| formula | symmetry | system | functional | ionization energy [eV] |
|---|---|---|---|---|
| ZnSiO3(001) | C2/m, #12 | 11.0 Å thick | LDA | 8.00 |